DFT results

DFT-LDA run on In2B2P3As [R3m] (remark: without LO-TO splitting) finished: highest Γ-point phonon frequency = 713 1/cm